r2SCAN ΔSCF on r2SCAN+rVV10 geometries run on OH-terminated amorphous SiO2 (4.1 OH nm⁻²), C atom (bonded to 3 H and Al; C-Al 1.96 Å; one of 2 alike) of intact adsorbed AlMe3, adsorbed at an areal density of 0.69/nm² (remark: its lab check passed, but had no case like this; one small patch, and a learned potential made the glass; the surface is metastable, as it has a lower form; at best metastable, as a reacted form is lower) finished: C 1s BE (vs. E_vac of the adsorbate-free surface, one-point calibration to experiment) = 288.09 eV